At the the study of adsorption in HSE06+D4 (starting from r²SCAN's structures) level, the (102) surface of AgZn2InTe4 (space group I-42m) shows an adsorption energy of CO by HSE06+D4 of -0.33 eV.